Calculated properties

crystal; space group; method; formation energy [eV per atom]; observed
holmium ruthenium germanide HoRu2Ge2; I4/mmm; PBE; -0.62; -
thallium scandium selenide TlScSe2; R-3m; HSE06; -1.42; -
SrMn3O4; Pm-3n; r²SCAN+U; -2.02; -
Lu2BiS3Cl3; Pmmn; r²SCAN+D4; -1.89; -
SbAsBr5F3; P1; r²SCAN+rVV10; -1.15; -
Tl2C2O5; C2; r²SCAN; -1.22; -
potassium chromium chloride K2CrCl4; P2_1/c; r²SCAN+U+rVV10; -1.87; K2CrCl4 (phase not stated): formation enthalpy = -303.6 kcal/mol
rubidium cadmium tin oxide Rb2CdSnO4; I-4; r²SCAN; -1.58; -
MnFe3Ge2; Amm2; r²SCAN; -0.05; -
barium aluminum germanide Ba4Al5Ge3; P-6m2; r²SCAN; -0.51; -
cesium sodium chromium phosphide Cs2NaCrP2; Ibam; r²SCAN+rVV10; -0.51; -
SrLaScO4; Aem2; PBE; -3.27; -
rubidium potassium arsenide RbK2As; Fm-3m; r²SCAN; -0.43; -
TbMnSi2; Cmcm; PBE; -0.63; -
rubidium gold iodide RbAuI3; C2/m; HSEsol; -0.74; -
NbCoBC; P4/nmm; PBE; -0.29; -
Y-Co-Ni compound Y2Co12Ni5; C2/m; r²SCAN; -0.11; -
Cs2TlAcI6; Fm-3m; HSEsol; -1.48; -
Ce-Rh-In compound CeRh4In3; Cmmm; PBE; -0.52; -
4H-SnSe2; P63mc; optB86b-vdW; -0.34; SnSe2 (P-3m1): formation enthalpy = -124.7 kJ/mol (298 K)
Y2BrCl2; C2/m; r²SCAN+rVV10; -2.08; -
KAlSiS4; I222; r²SCAN; -1.25; -
SmInSn2; P4/mmm; PBEsol; -0.55; -
Ca-Ir-Ga compound Ca2Ir3Ga; P6_3/mmc; r²SCAN; -0.58; -